Relaxed structures from a DFT study of one Cd atom on free-standing pristine monolayer GaS

They can include metastable forms and reference structures, such as a clean host or a free molecule. Learned potentials proposed many of the starting structures, and made any amorphous part.

A slab (CdGa32S32), relaxed in r2SCAN+rVV10:
65
Lattice="14.3082 0 0 -7.1541 12.3913 0 0 0 19" pbc="T T F"
S 1.786 1.015 5.657
S 5.365 1.014 5.652
S 8.94 1.014 5.652
S 12.519 1.015 5.657
S -0.002 4.113 5.656
S 3.575 4.115 5.652
S 7.152 4.114 5.653
S 10.73 4.115 5.652
S -1.79 7.212 5.657
S 1.787 7.212 5.657
S 5.362 7.211 5.652
S 8.943 7.211 5.652
S -3.579 10.309 5.656
S -0.002 10.309 5.657
S 3.576 10.309 5.656
S 7.152 10.31 5.658
Ga -0.002 2.049 6.731
Ga 3.577 2.049 6.724
Ga 7.153 2.048 6.726
Ga 10.728 2.049 6.724
Ga -1.79 5.146 6.729
Ga 1.787 5.146 6.729
Ga 5.364 5.147 6.726
Ga 8.941 5.146 6.726
Ga -3.579 8.244 6.729
Ga -0.002 8.244 6.731
Ga 3.576 8.244 6.729
Ga 7.152 8.241 6.724
Ga -5.366 11.342 6.731
Ga -1.791 11.342 6.729
Ga 1.787 11.342 6.729
Ga 5.363 11.342 6.731
Ga -0.002 2.05 9.17
Ga 7.153 2.048 9.165
Ga 3.579 2.05 9.162
Ga 10.726 2.05 9.161
Ga -1.79 5.145 9.168
Ga 1.787 5.145 9.168
Ga 5.364 5.146 9.165
Ga 8.941 5.146 9.165
Ga -3.579 8.244 9.168
Ga -0.002 8.244 9.169
Ga 3.576 8.244 9.168
Ga 7.152 8.239 9.162
Ga -5.366 11.341 9.17
Ga -1.791 11.342 9.168
Ga 1.787 11.342 9.168
Ga 5.363 11.341 9.17
S 1.791 1.018 10.24
S 5.364 1.017 10.239
S 8.941 1.017 10.239
S 12.514 1.018 10.24
S -0.002 4.113 10.244
S 3.577 4.113 10.239
S 7.153 4.114 10.238
S 10.728 4.113 10.239
S -1.791 7.211 10.241
S 1.787 7.211 10.241
S 5.365 7.211 10.24
S 8.94 7.211 10.239
S -3.579 10.309 10.244
S -0.002 10.31 10.242
S 3.576 10.309 10.244
S 7.153 10.304 10.239
Cd 7.152 12.38 13.348

A slab (CdGa32S32), relaxed in r2SCAN+rVV10:
65
Lattice="14.3082 0 0 -7.1541 12.3913 0 0 0 19" pbc="T T F"
S 1.787 1.033 5.626
S 5.365 1.033 5.624
S 8.941 1.033 5.624
S 12.519 1.033 5.626
S -0.001 4.13 5.626
S 3.576 4.131 5.622
S 7.153 4.131 5.626
S 10.729 4.131 5.622
S -1.79 7.229 5.624
S 1.787 7.229 5.624
S 5.364 7.228 5.626
S 8.941 7.229 5.626
S -3.578 10.326 5.624
S -0.001 10.326 5.625
S 3.575 10.326 5.624
S 7.153 10.326 5.622
Ga -0.001 2.066 6.7
Ga 3.577 2.066 6.697
Ga 7.153 2.065 6.698
Ga 10.729 2.067 6.696
Ga -1.791 5.164 6.696
Ga 1.789 5.164 6.696
Ga 5.364 5.163 6.699
Ga 8.942 5.163 6.699
Ga -3.578 8.261 6.698
Ga -0.001 8.261 6.697
Ga 3.575 8.261 6.698
Ga 7.153 8.262 6.699
Ga -5.367 11.358 6.696
Ga -1.79 11.359 6.698
Ga 1.787 11.359 6.697
Ga 5.365 11.358 6.696
Ga -0.001 2.066 9.139
Ga 3.578 2.066 9.135
Ga 7.153 2.066 9.137
Ga 10.728 2.067 9.135
Ga -1.792 5.165 9.135
Ga 1.789 5.165 9.135
Ga 5.364 5.163 9.138
Ga 8.942 5.163 9.138
Ga -3.578 8.261 9.137
Ga -0.001 8.261 9.136
Ga 3.576 8.261 9.136
Ga 7.153 8.262 9.138
Ga -5.367 11.357 9.135
Ga -1.79 11.359 9.136
Ga 1.787 11.359 9.136
Ga 5.364 11.357 9.135
S 1.789 1.032 10.209
S 5.364 1.033 10.21
S 8.941 1.033 10.21
S 12.516 1.032 10.209
S -0.001 4.133 10.209
S 3.575 4.13 10.211
S 7.153 4.131 10.21
S 10.731 4.13 10.211
S -1.79 7.229 10.21
S 1.787 7.229 10.21
S 5.364 7.229 10.21
S 8.941 7.229 10.21
S -3.579 10.327 10.21
S -0.001 10.326 10.209
S 3.576 10.326 10.21
S 7.153 10.327 10.211
Cd -0.014 2.065 13.378

A slab (CdGa32S32), relaxed in r2SCAN+rVV10:
65
Lattice="14.3082 0 0 -7.1541 12.3913 0 0 0 19" pbc="T T F"
S 1.76 1.017 5.629
S 5.336 1.017 5.629
S 8.914 1.016 5.627
S 12.49 1.016 5.627
S -0.03 4.115 5.625
S 3.548 4.114 5.629
S 7.126 4.115 5.625
S 10.702 4.115 5.629
S -1.818 7.212 5.629
S 1.76 7.213 5.627
S 5.336 7.213 5.627
S 8.914 7.212 5.629
S -3.606 10.309 5.625
S -0.028 10.31 5.627
S 3.548 10.31 5.628
S 7.124 10.31 5.627
Ga 3.548 2.049 6.703
Ga 10.702 2.049 6.701
Ga -0.03 2.05 6.7
Ga 7.126 2.05 6.7
Ga -1.817 5.147 6.702
Ga 1.758 5.148 6.7
Ga 5.338 5.148 6.7
Ga 8.913 5.147 6.702
Ga -3.606 8.246 6.702
Ga -0.029 8.245 6.701
Ga 3.548 8.245 6.701
Ga 7.125 8.245 6.701
Ga -5.394 11.341 6.7
Ga -1.818 11.341 6.7
Ga 1.759 11.343 6.701
Ga 5.337 11.343 6.701
Ga 3.548 2.049 9.142
Ga 10.702 2.049 9.14
Ga -0.031 2.05 9.138
Ga 7.127 2.05 9.138
Ga -1.817 5.147 9.141
Ga 1.757 5.149 9.138
Ga 5.339 5.149 9.138
Ga 8.913 5.147 9.141
Ga -3.606 8.246 9.141
Ga -0.029 8.245 9.14
Ga 3.548 8.245 9.14
Ga 7.125 8.245 9.14
Ga -5.395 11.341 9.138
Ga -1.817 11.341 9.138
Ga 1.759 11.343 9.14
Ga 5.337 11.343 9.14
S 1.757 1.016 10.212
S 5.339 1.016 10.212
S 8.913 1.017 10.213
S 12.491 1.017 10.213
S -0.028 4.114 10.215
S 3.548 4.117 10.212
S 7.124 4.114 10.215
S 10.702 4.114 10.214
S -1.817 7.213 10.214
S 1.759 7.212 10.213
S 5.337 7.212 10.213
S 8.913 7.213 10.214
S -3.606 10.311 10.215
S -0.029 10.31 10.213
S 3.548 10.31 10.213
S 7.125 10.31 10.213
Cd 3.547 2.065 13.375

A slab (CdGa32S32), relaxed in r2SCAN+rVV10:
65
Lattice="14.3082 0 0 -7.1541 12.3913 0 0 0 19" pbc="T T F"
S 10.753 4.171 7.008
S 7.294 10.244 6.963
S -0.024 10.286 7.008
S 1.804 0.986 7.131
S 5.361 1.017 7.078
S 8.919 1.045 7.107
S 12.535 1.058 7.054
S 0.022 4.124 7.084
S 3.597 4.118 7.094
S 7.164 4.141 7.079
S -1.759 7.211 7.099
S 1.805 7.212 7.083
S 5.413 7.236 7.129
S 8.974 7.213 7.12
S -3.549 10.305 7.119
S 3.564 10.298 7.053
Ga 5.504 11.278 7.961
Ga 10.717 2.129 8.131
Ga 1.729 11.337 8.132
Ga 0.017 2.061 8.16
Ga 3.589 2.051 8.174
Ga 7.124 2.082 8.154
Ga -1.779 5.142 8.156
Ga 8.977 5.137 8.152
Ga 1.807 5.152 8.163
Ga 5.382 5.159 8.174
Ga -3.538 8.238 8.182
Ga 3.59 8.247 8.159
Ga 0.023 8.262 8.155
Ga 7.209 8.264 8.209
Ga -5.341 11.307 8.209
Ga -1.749 11.341 8.15
Ga 3.85 12.237 9.671
Ga -0.012 2.064 10.591
Ga 3.575 2.05 10.61
Ga 7.111 2.09 10.586
Ga 10.699 2.265 10.618
Ga -1.766 5.149 10.607
Ga 8.978 5.132 10.594
Ga 1.808 5.152 10.599
Ga 5.377 5.172 10.611
Ga -3.522 8.23 10.617
Ga 0.024 8.248 10.607
Ga 3.573 8.272 10.59
Cd 5.886 11.059 10.61
Ga -1.745 11.344 10.593
Ga 1.6 11.286 10.617
Ga 7.263 8.236 10.682
Ga -5.289 11.276 10.682
S 8.912 1.05 11.605
S 12.472 1.101 11.618
S 3.495 10.334 11.615
S 1.78 1.005 11.663
S 5.364 1.017 11.677
S 0.028 4.123 11.672
S 3.593 4.121 11.679
S 7.167 4.14 11.677
S 9.023 7.148 11.687
S -1.74 7.2 11.681
S 1.81 7.208 11.672
S 5.385 7.249 11.664
S -3.466 10.297 11.688
S 10.751 4.221 11.784
S -0.068 10.263 11.782
S 7.546 10.1 12.037

A slab (CdGa32S32), relaxed in r2SCAN+rVV10:
65
Lattice="14.3082 0 0 -7.1541 12.3913 0 0 0 19" pbc="T T F"
S 1.84 0.991 6.232
S 7.214 10.301 6.23
S 5.412 1.014 6.311
S -0.002 4.133 6.305
S 3.585 4.123 6.313
S 7.164 4.123 6.312
S -1.767 7.19 6.339
S 1.805 7.217 6.339
S 5.375 7.223 6.312
S 8.981 7.196 6.309
S -3.519 10.291 6.334
S 0.043 10.325 6.34
S 3.572 10.324 6.305
S 12.453 1.07 6.466
S 9.06 1.088 6.63
S 10.74 4.001 6.628
Ga 0.06 2.04 7.284
Ga 3.6 2.043 7.348
Ga 7.184 8.25 7.347
Ga -5.327 11.335 7.345
Ga 5.416 11.316 7.285
Ga 7.141 2.09 7.445
Ga 1.791 5.143 7.395
Ga 5.379 5.154 7.388
Ga 8.912 5.161 7.443
Ga -3.549 8.222 7.41
Ga 0.014 8.252 7.408
Ga 3.594 8.267 7.395
Ga -1.742 11.352 7.411
Ga -1.758 5.153 7.47
Ga 1.813 11.335 7.471
Ga 10.822 2.013 7.969
Ga 0.137 1.977 9.688
Ga 5.51 11.285 9.69
Ga 3.61 2.056 9.791
Ga 1.768 5.128 9.835
Ga 5.355 5.167 9.83
Ga 7.177 8.235 9.79
Ga 0.01 8.254 9.846
Ga 3.596 8.293 9.836
Ga -5.3 11.319 9.79
Ga 7.054 2.103 9.858
Ga -1.779 5.154 9.893
Ga 8.856 5.231 9.856
Ga -3.549 8.219 9.852
Ga -1.74 11.353 9.853
Ga 1.801 11.353 9.895
Ga 10.64 2.12 10.62
S 1.864 0.989 10.883
S 5.312 1.021 10.936
S -0.006 3.998 10.899
S 3.568 4.11 10.886
S -1.748 7.225 10.95
S 1.809 7.214 10.896
S 5.378 7.243 10.885
S 8.924 7.279 10.935
S -3.536 10.301 10.889
S 0.021 10.291 10.95
S 7.229 10.279 10.882
S 3.688 10.394 10.899
S 8.672 0.975 11.008
S 7.107 4.157 10.96
S 10.643 4.396 11.007
Cd 13.057 0.722 11.526
S 11.373 1.699 12.769

A slab (CdGa32S32), relaxed in r2SCAN+rVV10:
65
Lattice="14.3082 0 0 -7.1541 12.3913 0 0 0 19" pbc="T T F"
S 8.764 0.938 6.526
S 10.72 4.27 6.595
S 1.84 0.975 6.659
S 12.344 1.047 6.729
S 7.133 4.14 6.749
S 0.014 4.162 6.689
S 8.905 7.294 6.729
S 5.305 1.014 6.753
S 3.55 4.131 6.812
S -1.787 7.206 6.842
S 1.797 7.223 6.842
S 5.346 7.25 6.777
S -3.608 10.318 6.815
S -0.015 10.288 6.774
S 3.617 10.355 6.947
S 7.1 10.399 6.943
Ga 0.077 2.058 7.631
Ga 10.378 2.208 7.625
Ga 3.546 2.045 7.84
Ga 7.13 2.034 7.767
Ga -1.794 5.092 7.837
Ga 5.361 5.178 7.84
Ga 8.941 5.211 7.774
Ga -1.796 11.344 7.844
Ga 1.737 11.398 7.829
Ga 1.754 5.144 7.889
Ga -3.606 8.246 7.861
Ga 3.585 8.246 7.922
Ga -0.005 8.257 7.892
Ga 7.133 8.26 7.875
Ga -5.357 11.397 7.918
Ga 5.344 11.463 8.051
Cd 12.8 1.53 9.485
Ga 10.471 2.208 10.066
Ga 7.178 2.043 10.204
Ga 8.941 5.188 10.216
Ga 3.597 2.057 10.284
Ga -1.807 5.058 10.307
Ga 1.768 5.116 10.345
Ga 5.368 5.174 10.274
Ga -3.585 8.224 10.291
Ga 0.012 8.249 10.317
Ga 3.601 8.242 10.346
Ga 7.174 8.212 10.3
Ga -1.766 11.34 10.28
Ga 1.783 11.394 10.274
Ga -5.334 11.354 10.369
Ga 5.43 11.465 10.731
S 5.402 1.029 11.317
S 8.945 1.057 11.336
S 7.165 4.114 11.273
S 10.655 4.133 11.335
S -1.786 7.174 11.328
S 3.594 4.116 11.359
S 1.795 7.203 11.392
S 5.385 7.206 11.408
S 8.949 7.199 11.376
S 7.253 10.218 11.427
S -3.529 10.284 11.368
S 0.017 10.325 11.368
S 3.534 10.325 11.401
Ga 0.029 1.952 11.511
S 2.041 0.955 11.609
S -0.005 4.222 11.627
S 12.856 0.624 12.474

A slab (CdGa32S32), relaxed in r2SCAN+rVV10:
65
Lattice="14.3082 0 0 -7.1541 12.3913 0 0 0 19" pbc="T T F"
S 1.932 0.945 6.463
S -0.005 4.23 6.51
S 5.435 1.004 6.709
S 12.506 1.04 6.664
S 3.605 4.127 6.693
S 7.164 4.127 6.737
S -1.81 7.22 6.716
S 5.361 7.243 6.75
S 1.795 7.252 6.71
S -3.566 10.287 6.734
S 0.014 10.307 6.739
S 10.701 4.051 6.847
S 8.919 7.219 6.779
S 3.573 10.327 6.828
S 7.114 10.359 6.823
S 9.013 1.021 6.903
Ga 0.152 2.106 7.408
Ga 3.594 2.022 7.687
Ga -1.78 5.143 7.736
Ga 1.771 5.158 7.685
Ga 7.17 2.072 7.831
Ga 5.379 5.173 7.799
Ga -3.584 8.237 7.825
Ga -0.01 8.241 7.802
Ga 7.13 8.277 7.848
Ga -1.772 11.331 7.798
Ga -5.341 11.383 7.755
Ga 8.919 5.155 7.857
Ga 3.568 8.246 7.867
Ga 1.769 11.314 7.918
Ga 5.312 11.427 7.92
Ga 10.85 1.997 7.982
Ga 0.037 1.639 9.724
Ga 3.632 2.08 10.142
Ga 1.795 5.11 10.124
Ga -1.87 5.109 10.174
Ga 5.378 5.201 10.241
Ga -0.03 8.204 10.247
Ga -5.311 11.3 10.22
Ga -1.776 11.316 10.236
Ga 7.111 2.065 10.251
Ga 8.882 5.167 10.294
Ga -3.593 8.211 10.262
Ga 3.519 8.275 10.302
Ga 7.091 8.316 10.283
Ga 1.79 11.246 10.348
Ga 5.727 11.995 10.284
Ga 10.722 1.958 10.502
S -0.05 3.862 10.972
S 1.846 1.042 11.228
S 3.56 4.115 11.239
S 5.33 1.01 11.293
S -1.809 7.132 11.311
S 1.719 7.093 11.297
S 8.897 7.248 11.345
S -3.557 10.283 11.321
S 7.173 10.426 11.306
S 8.803 0.986 11.358
S 7.109 4.123 11.36
S 10.701 4.134 11.356
S 5.338 7.232 11.353
S -0.068 10.246 11.357
S 3.512 10.238 11.379
S 11.882 0.715 12.168
Cd -0.319 1.876 12.537

A slab (CdGa32S32), relaxed in r2SCAN+rVV10:
65
Lattice="14.3082 0 0 -7.1541 12.3913 0 0 0 19" pbc="T T F"
S 7.291 10.242 6.464
S 3.477 10.276 6.511
S 12.496 1.037 6.667
S 3.552 4.123 6.75
S 7.151 4.119 6.736
S -1.777 7.222 6.738
S 1.76 7.206 6.708
S 5.372 7.202 6.692
S 8.991 7.179 6.709
S -3.549 10.331 6.736
S -0.015 10.345 6.716
S 1.729 1.047 6.824
S 5.352 1.053 6.78
S 8.986 1.094 6.848
S -0.014 4.129 6.825
S 10.765 4.07 6.904
Ga 5.395 11.201 7.412
Ga 3.561 8.273 7.684
Ga 7.189 8.265 7.686
Ga 1.8 11.356 7.737
Ga 3.541 2.073 7.849
Ga 5.354 5.142 7.798
Ga 8.933 5.141 7.831
Ga -3.556 8.255 7.799
Ga 0.001 8.274 7.8
Ga -5.386 11.321 7.757
Ga -1.782 11.372 7.825
Ga -0.097 2.072 7.922
Ga 7.139 2.085 7.858
Ga -1.771 5.198 7.915
Ga 1.785 5.174 7.864
Ga 10.839 1.991 7.985
Ga 5.747 11.554 9.726
Ga 7.157 8.206 10.142
Ga 3.614 8.278 10.123
Ga 5.329 5.131 10.24
Ga -3.546 8.267 10.236
Ga 0.022 8.31 10.245
Ga -5.3 11.339 10.223
Ga 1.783 11.45 10.175
Ga -0.377 1.456 10.298
Ga 3.489 2.088 10.284
Ga 7.11 2.111 10.294
Ga -1.704 5.215 10.345
Ga 1.737 5.2 10.299
Ga 8.909 5.197 10.25
Ga -1.764 11.393 10.263
Ga 10.809 2.121 10.506
S 3.773 10.499 10.971
S 5.36 7.248 11.239
S 7.163 10.271 11.23
S 1.704 0.965 11.311
S 5.316 1.057 11.346
S 1.858 7.349 11.295
S 8.931 7.267 11.293
S -3.541 10.326 11.322
S 0.061 10.385 11.311
S 8.913 1.051 11.357
S 3.55 4.149 11.352
S 0.032 4.219 11.373
S 7.127 4.169 11.36
S 10.69 4.272 11.357
S -1.764 7.321 11.357
S 12.458 1.742 12.183
Cd 5.36 11.726 12.536

A slab (CdGa32S32), relaxed in r2SCAN+rVV10:
65
Lattice="14.3082 0 0 -7.1541 12.3913 0 0 0 19" pbc="T T F"
S 8.826 0.962 6.313
S 3.46 10.256 6.313
S 12.459 0.994 6.39
S 5.285 1.018 6.502
S 3.557 4.116 6.529
S 7.145 4.121 6.461
S 10.742 4.141 6.453
S -1.826 7.164 6.54
S 1.738 7.162 6.501
S 5.355 7.222 6.462
S 8.92 7.213 6.475
S -3.65 10.322 6.541
S -0.093 10.27 6.46
S 7.171 10.326 6.454
S 1.705 1.066 6.589
S -0.011 4.036 6.589
Ga 10.618 2.007 7.365
Ga 5.261 11.286 7.366
Ga 7.131 2.034 7.491
Ga 8.946 5.143 7.538
Ga 5.368 5.162 7.546
Ga 3.541 8.252 7.491
Ga 7.141 8.27 7.539
Ga 1.724 11.319 7.453
Ga 3.525 2.06 7.612
Ga -1.776 5.092 7.616
Ga 1.76 5.117 7.611
Ga -3.617 8.235 7.576
Ga -0.041 8.222 7.567
Ga -1.84 11.339 7.567
Ga -5.419 11.402 7.618
Ga -0.129 1.987 7.776
Ga 10.563 1.911 9.796
Ga 5.15 11.286 9.796
Ga 7.186 2.046 9.928
Ga 3.578 8.293 9.928
Ga 1.712 11.311 9.914
Ga 3.655 2.11 10.045
Ga 8.986 5.13 9.977
Ga 1.869 5.204 10.044
Ga 5.425 5.194 9.981
Ga -3.607 8.241 10.004
Ga -0.031 8.225 9.998
Ga 7.149 8.311 9.978
Ga -1.833 11.346 9.999
Cd 13.1 1.364 10.083
Ga -1.774 5.07 10.074
Ga -5.438 11.414 10.076
S 5.446 1.031 11.048
S 8.912 0.959 11.034
S 10.74 3.949 11.017
S 7.192 4.105 11.032
S 1.829 7.295 11.048
S 5.365 7.269 11.032
S -0.048 10.296 11.047
S 3.5 10.331 11.034
S 7.004 10.421 11.018
S 3.659 4.175 11.106
S -1.826 7.188 11.075
S 8.916 7.21 11.062
S -3.629 10.309 11.075
S 2.166 0.983 11.407
S 0.148 4.478 11.404
Ga 0.449 2.322 11.979
S 13.047 1.336 12.687

A slab (CdGa32S32), relaxed in r2SCAN+rVV10:
65
Lattice="14.3082 0 0 -7.1541 12.3913 0 0 0 19" pbc="T T F"
S 12.686 0.935 6.962
S 5.367 0.979 7.008
S 8.989 7.253 7.007
S 1.842 0.997 7.119
S 8.955 0.991 7.054
S 0.04 4.069 7.132
S 3.597 4.101 7.077
S 7.155 4.129 7.106
S 10.772 4.14 7.053
S -1.742 7.206 7.084
S 1.833 7.201 7.093
S 5.4 7.224 7.077
S -3.523 10.294 7.097
S 0.041 10.295 7.084
S 3.649 10.32 7.131
S 7.211 10.296 7.119
Ga 10.897 1.969 7.964
Ga 3.641 2.033 8.15
Ga 7.119 2.03 8.132
Ga 8.955 5.209 8.132
Ga 7.213 8.219 8.15
Ga 0.049 1.998 8.209
Ga -1.748 5.143 8.159
Ga 1.825 5.135 8.174
Ga 5.359 5.166 8.153
Ga -3.543 8.225 8.155
Ga 0.043 8.235 8.163
Ga 3.619 8.241 8.174
Ga -5.301 11.32 8.18
Ga -1.741 11.345 8.155
Ga 1.826 11.331 8.159
Ga 5.447 11.348 8.209
Ga 9.237 2.926 9.671
Cd 11.275 1.752 10.615
Ga 3.645 2.036 10.592
Ga 6.987 1.977 10.617
Ga -1.778 5.146 10.591
Ga 1.811 5.133 10.61
Ga 5.346 5.173 10.585
Ga 8.935 5.349 10.617
Ga -3.53 8.232 10.606
Ga 0.044 8.234 10.598
Ga 7.213 8.215 10.592
Ga 3.613 8.255 10.61
Ga -5.286 11.312 10.615
Ga -1.741 11.33 10.606
Ga 1.808 11.355 10.591
Ga 0.1 1.967 10.682
Ga 5.499 11.319 10.682
S 8.882 1.026 11.617
S 7.147 4.133 11.603
S 10.706 4.185 11.619
S 1.923 0.988 11.687
S 0.015 4.088 11.662
S 3.599 4.1 11.677
S -1.736 7.206 11.671
S 1.829 7.204 11.679
S 5.402 7.223 11.677
S 7.259 10.23 11.686
S -3.504 10.282 11.682
S 0.044 10.291 11.671
S 3.62 10.332 11.662
S 5.32 0.955 11.783
S 8.986 7.304 11.783
S 12.936 0.791 12.038

A slab (CdGa32S32), relaxed in r2SCAN+rVV10:
65
Lattice="14.3082 0 0 -7.1541 12.3913 0 0 0 19" pbc="T T F"
Cd 5.37 11.346 5.626
S 1.789 1.049 8.784
S 5.367 1.05 8.785
S 8.945 1.049 8.784
S 12.521 1.052 8.786
S 0.002 4.147 8.785
S 3.579 4.148 8.786
S 7.156 4.148 8.786
S 10.733 4.147 8.785
S -1.787 7.246 8.786
S 1.79 7.246 8.786
S 5.367 7.246 8.785
S 8.944 7.246 8.786
S -3.575 10.344 8.786
S 0.002 10.343 8.786
S 3.576 10.342 8.788
S 7.158 10.342 8.788
Ga 0.003 2.084 9.86
Ga 3.578 2.082 9.858
Ga 7.156 2.082 9.858
Ga 10.731 2.084 9.86
Ga -1.787 5.18 9.859
Ga 1.79 5.18 9.859
Ga 5.367 5.181 9.858
Ga 8.945 5.18 9.859
Ga -3.576 8.278 9.859
Ga 0.002 8.278 9.859
Ga 3.578 8.276 9.861
Ga 7.156 8.275 9.861
Ga -5.361 11.377 9.861
Ga -1.787 11.376 9.859
Ga 1.788 11.377 9.861
Ga 5.367 11.376 9.857
Ga 0.003 2.083 12.299
Ga 3.578 2.082 12.297
Ga 7.156 2.082 12.297
Ga 10.732 2.083 12.299
Ga -1.787 5.18 12.298
Ga 1.79 5.18 12.298
Ga 5.367 5.181 12.297
Ga 8.945 5.18 12.298
Ga -3.575 8.278 12.298
Ga 0.002 8.278 12.298
Ga 3.579 8.277 12.3
Ga 7.156 8.277 12.3
Ga -5.363 11.377 12.3
Ga -1.787 11.376 12.298
Ga 1.789 11.377 12.299
Ga 5.367 11.376 12.296
S 12.521 1.05 13.37
S 1.791 1.051 13.373
S 5.367 1.05 13.37
S 8.944 1.051 13.373
S 0.002 4.148 13.372
S 3.579 4.148 13.37
S 7.156 4.148 13.37
S 10.733 4.148 13.372
S -1.787 7.245 13.371
S 1.789 7.245 13.372
S 5.367 7.244 13.374
S 8.945 7.245 13.372
S -3.575 10.343 13.372
S 0.001 10.343 13.372
S 3.579 10.344 13.37
S 7.156 10.344 13.37
